Simulation summary

Compound; System; Method; Remark; Initial-state In 1s binding-energy shift (relative to its element's mean in the defect-free film) [eV]; Initial-state In 1s binding-energy shift (relative to the same atom without the defect) [eV]
low-density non-crystalline InGaZnO4 (mass density 4.75 g/cm³); "In atom (with a share of the trapped electrons; neighbours O at 2.12, 2.17, 2.20 and 2.57 Å; nearest metal Ga at 2.95 Å; 1.68 Å from the defect) at an O vacancy (charge 0; the missing O was bonded to 1 In, 1 Ga and 1 Zn; nearest metals In at 1.7 Å, Ga at 1.7 Å, Zn at 2.4 Å, Ga at 3.0 Å and Zn at 3.7 Å)"; r2SCAN meta-GGA; "not checked against measurements; a learned potential made the glass; with the core hole its sign may differ"; 0.50; 0.40